DFT results

Compound; Symmetry; System; Method; Result
monoclinic Mg2Pt3Zn2; C2/m, monoclinic; -; r²SCAN; "total DOS at the Fermi energy calculated with SOC 0.28 per eV per atom; cohesive energy including spin-orbit coupling 3.74 eV atom⁻¹"
Mg2Pd5Sn; Pbam; 119Sn Mössbauer spectrum; r²SCAN; "isomer shift at Sn nuclei (CaSnO3 or SnO2 standard) 1.46 mm/s; ΔE_Q(Sn) -0.58 mm/s; principal EFG component V_zz at the Sn site 6.71 ×10²¹ V/m²; Sn-site field-gradient asymmetry parameter 0.53"